{"formula": "Ru(0001) with a terrace O density of 1.0 per nm²", "case": "etch step *RuO2 + *O → RuO3(g) (the Ru is an adatom, and takes O from the terrace), surface unit cell of 1.01 nm²", "xc": "rev-vdW-DF2//r2SCAN+rVV10", "remark": "not checked against measurements; its electronic state is in doubt", "reaction energy to the separated products [eV]": 5.48, "ΔEr for forming the adsorbed products, before they desorb [eV]": 1.11, "ΔE_rxn with the product adsorbed in its lowest-energy form found [eV]": 0.64}
{"formula": "reaction Al(CH3CH(CH2)CH3)2(iPr-amd)* → Al(CH3CH(CH2)CH3)2* + iPr-amd* on Al-terminated θ-CuAl2(001)", "case": "iPr-amd: N,N'-diisopropylacetamidinate", "xc": "RPBE//rev-vdW-DF2", "remark": "this method puts whole depositions too far uphill", "reaction energy relative to isolated adsorbed species, without coadsorbate interactions [eV]": -0.14}
{"formula": "cyclo[CH(O)CH2CH2CHCHCH2CH2CH]* + O* → cyclo[CCH2CH2CH(O)CHCH2CH2CH]* + OH* on Rh(211)", "xc": "RPBE//rev-vdW-DF2", "remark": "not checked against measurements", "reaction energy relative to isolated adsorbed species, without coadsorbate interactions [eV]": -0.35}
{"formula": "reaction MoH(Cp)* → MoH* + (Cp)* on Mo(321)", "xc": "rev-vdW-DF2", "remark": "this method puts whole depositions too far uphill", "reaction energy relative to isolated adsorbed species, without coadsorbate interactions [eV]": -0.14}